First-principles data

| Compound | Space group | Case | Functional | Result |
|---|---|---|---|---|
| RhSbSe | Pmn21 | - | HSE06 | calculated band gap 0.12 eV |
| Al5 Nb1 Rh2 Ti2 | P4/mbm, no. 127 | - | r2SCAN | colour CIELAB (L*) 79; colour CIELAB (a*) 1; colour CIELAB (b*) 6; colour CIELAB (C*) 6 |
| LaZrIn2 | P4/mmm | - | r2SCAN | field gradient Vzz (La) -11.6 ×10²¹ V/m²; field gradient's asymmetry (La) 0.00; quadrupole coupling size (La) 57.9 MHz; highest NQR line (La) 12.4 MHz; field gradient Vzz (Zr) 4.72 ×10²¹ V/m²; field gradient's asymmetry (Zr) 0.00 |
| Cr1 Rb2 S4 Ti1 | Fddd, no. 70 | - | r2SCAN+rVV10 | field gradient Vzz (Rb) 3.01 ×10²¹ V/m²; field gradient's asymmetry (Rb) 0.03; quadrupole coupling size (Rb) 9.72 MHz; highest NQR line (Rb) 4.86 MHz; field gradient Vzz (Cr) 3.63 ×10²¹ V/m²; field gradient's asymmetry (Cr) 0.87 |
| Fe1 Ni2 P1 | Pnma, no. 62 | - | r2SCAN | states at the Fermi level per eV per atom of its element (Fe 3d) 0.54; states at the Fermi level per eV per atom of its element (Ni 3d) 0.35; states at the Fermi level per eV per atom of its element (P 3p) 0.21 |
| C₄H₆Mn₂O₆ | P2₁/c, no. 14 | - | r2SCAN+U+rVV10 | Neel temperature 34 K; mean field temperature 81 K; Curie Weiss temperature -74 K; magnon bandwidth 8.8 meV; fastest magnon speed 3.3 km/s |
| Ag1 La3 Ru2 | P4/mmm, no. 123 | - | r2SCAN | unscreened plasma energy of free electrons 3.76 eV; least unscreened plasma energy over polarisations 3.14 eV; lowest plasmon 10.75 eV; sunlight absorbed by an opaque piece 41 %; daylight through a 10 nm film 19 %; width of hyperbolic range 0.00 eV |
| Ir1 La2 Mg1 Sr1 | P4/mmm, no. 123 | - | r2SCAN | mean Bader basin volume (Sr) 30.1 Å³; mean Bader basin volume (La) 35.5 Å³; mean Bader basin volume (Mg) 17.0 Å³; mean Bader basin volume (Ir) 51.6 Å³ |
| CsAuSe2S | C2/c | - | r2SCAN+rVV10 | electrons per atom (filled shells, Cs 5p) 6.0; band centre from the valence band top (filled shells, Cs 5p) -8.26 eV; electrons per atom (filled shells, Au 5d) 9.6; band centre from the valence band top (filled shells, Au 5d) -3.35 eV; electrons per atom (filled shells, Se 4p) 4.4; band centre from the valence band top (filled shells, Se 4p) -2.71 eV |
| Ga2 Hf1 Ru3 | P3̄m1, no. 164 | recoil-free γ-ray resonance absorption by ruthenium-99 | r2SCAN | mean isomer shift against Ru metal -0.48 mm/s |
| LiDyS2 | R-3m | - | r2SCAN | bulk modulus 52 GPa |
| CaPt3Sn2 | P6/mmm | - | r2SCAN | permittivity at 633 nm (ε1) -6.8; permittivity at 633 nm (ε2) 17 |